Calculated properties

* hydroxylated (1-102) surface of α-Al2O3, with terminal and bridging OH at 4.1 and 4.1 nm⁻² respectively, etch step *Al + *OH + HI(g) → *Al-I + H2O(g) (HI turning OH into H2O), 1.22 nm² slab model: RPBE//r2SCAN+rVV10 (remark: not checked against measurements; a better way to the gas may need less) desorption energy of the gaseous product 0.82 eV
* wurtzite AlN in P6_3mc, Li_{Al}-H_{i} pair, charge +1, spin 1, about Cs symmetry, nucleus: N with 3 Al at 1.85 to 1.86 Å and 1 Li at 1.90 Å, 3.37 Å from the atom with the most spin: PBEsol on HSE06 geometries (remark: the ground state is unsure) isotropic ¹⁴N hyperfine coupling a 2.14 MHz, axial ¹⁴N hyperfine coupling b (A∥ = a + 2b) 2.79 MHz, quadrupole coupling eQVzz/h of ¹⁴N 0.59 MHz, net spin on the atom (in its Voronoi cell) 0.147 electrons
* gaseous GeCl3(NC4H8), name: trichloro(pyrrolidino)germane: G0W0@ωB97X-D3(BJ)//ωB97X-D3(BJ) binding energy of occupied level 7 (counted from the highest, with levels of like energy grouped) 12.7 eV, binding energy of occupied level 8 (counted from the highest, with levels of like energy grouped) 13.4 eV, binding energy of occupied level 9 (counted from the highest, with levels of like energy grouped) 13.6 eV, binding energy of occupied level 10 (counted from the highest, with levels of like energy grouped) 14.0 eV, binding energy of occupied level 11 (counted from the highest, with levels of like energy grouped) 14.4 eV, binding energy of occupied level 12 (counted from the highest, with levels of like energy grouped) 14.7 eV
* a-InGaZnO (In:Ga:Zn = 3:1:1), O atom (bonded to 3 In and 1 Zn; 3.96 Å from the defect) at an O vacancy holding one H (charge -1; as H on metal; the missing O was bonded to 2 In and 1 Ga; nearest metals In at 2.0 Å, Ga at 2.2 Å, In at 2.3 Å, In at 3.4 Å and Ga at 3.6 Å): r²SCAN (remark: not checked against measurements; a learned potential made the glass; metals trap two of the electrons, and in HSE06 such forms are almost never as stable as charge +1; without the cell's charged background, about 0.2 eV higher per unit of positive charge; with the core hole its sign may differ) initial-state O 1s binding-energy shift (relative to its element's mean in the defect-free film) 0.23 eV, initial-state O 1s binding-energy shift (relative to the same atom without the defect) 0.08 eV
* dimerized Si(100)-(2×1) slab with one Si–NH2 and one Si–H bond per dimer (all Si–NH2 on the same side of the row), band of the rock of CH3 bonded to C (mixed with the rock of CH2 bonded to C and N; the lower in wavenumber of 2 such; 2 modes per cell) at the reacting site after the step N-H* + Hf(NEtMe)4 → N-Hf(NEtMe)3* + HNEtMe, A_cell = 1.2 nm²: rev-vdW-DF2 (remark: not checked against measurements; the product may have lower forms) infrared intensity (per cell, field normal to the surface) 1.3 km/mol
* amorphous In2O3, O atom (bonded to 4 In; 3.06 Å from the defect) at an O vacancy (charge +2; the missing O was bonded to 3 In; nearest metals In at 2.3 Å, In at 2.3 Å, In at 2.6 Å, In at 3.0 Å and In at 3.5 Å): HSE06 on r2SCAN geometries (remark: such values missed their lab check; a learned potential made the glass; includes a lasting rearrangement of the glass) quadrupole coupling C_Q of ¹⁷O 2.08 MHz
* HCOOH* decomposition to COOH* + H* over Ir(111) in the presence of coadsorbed ethylcyclopentadienyl (EtCp) at 1.9 nm⁻², lateral cell area: 1.61 nm²: harmonic transition-state theory on RPBE//rev-vdW-DF2 log10 of the forward rate constant in s⁻¹ (200 °C) 0.2, log10 of the forward rate constant in s⁻¹ (300 °C) 2.0, log10 of the forward rate constant in s⁻¹ (400 °C) 3.3, log10 of the backward rate constant in s⁻¹ (300 °C, per site at unit coverages) -3.4
* amorphous indium-gallium oxide (1:5 In:Ga), Ga atom (bonded to 5 O; 2.50 Å from the defect) at interstitial H (charge -1; as a hydroxyl; nearest metals Ga at 2.5 Å, Ga at 2.5 Å, Ga at 2.6 Å, Ga at 2.6 Å and Ga at 3.0 Å): r²SCAN (remark: not checked against measurements; a learned potential made the glass; metals trap two of the electrons, and in HSE06 such forms are almost never as stable as charge +1; without the cell's charged background, about 0.2 eV higher per unit of positive charge; with the core hole its sign may differ) initial-state Ga 1s binding-energy shift (relative to its element's mean in the defect-free film) -0.23 eV, initial-state Ga 1s binding-energy shift (relative to the same atom without the defect) -0.09 eV
* methylated silica glass (SiCOH) with three Si atoms per methyl group (simulation cell Si30C10O55H30), reaction Si-CH3 + HBr → Si-Br + CH4 of one molecule with one Si-CH3 bond, min. found across such bonds: rev-vdW-DF2 on r2SCAN+rVV10 geometries (remark: barely checked against measurements; the glass is a bond-switching model; probably about 0.2 eV too low, to judge by coupled cluster on molecules) transition-state energy (relative to the free gas and the empty glass) 1.30 eV
* hexagonal Os in P6_3/mmc, vacancy-assisted hafnium migration, on the Os sublattice, in a pair with one Os vacancy: r²SCAN (remark: not checked against measurements) migration barrier (within the (001) plane) 3.17 eV, upper bound on the migration barrier (in all three dimensions) 3.29 eV, top of the highest hop in which the guest moves (above the lowest guest-vacancy pair) 1.62 eV, solute-vacancy binding energy (positive if they attract) 0.40 eV
* acidic hydrolysis of the Si-Si bond of SiH(SiH3)F-SiH3 (Si cluster model) by H3O⁺(aq), explicit solvation by 3 further H2O, 1 mol dm⁻³ etchant, by an associative mechanism: ωB97M-V/SMD//B3LYP-D4 (remark: this method missed its lab check; probably too high, as the hydronium must stay beside the bond) electronic energy of the reactant complex relative to the separated reactants -22.4 kJ/mol, electronic energy of the intermediate relative to the separated reactants (adduct) -2.1 kJ/mol, electronic energy of the second transition state relative to the separated reactants (Si-Si breaks and 2 H transfers) 87.4 kJ/mol, electronic energy of the product complex relative to the separated reactants -111.0 kJ/mol
* aqueous conversion of [Hf(C2H3NO2)(OH)4]²⁻ (distorted octahedral, singlet, ligand bound by 1 O on N and 1 carbonyl O) to [Hf(C2H4NO2)(OH)5]²⁻ (octahedral, singlet, ligand bound by 1 O on N, protonated at amide N), balanced by liquid water; ligand, in any protonation state: acetohydroxamate: PBE0-D3(BJ)/SMD//B3LYP-D4 with no outer waters (remark: not checked against measurements) standard Gibbs energy change at 25 °C 8.7 kJ/mol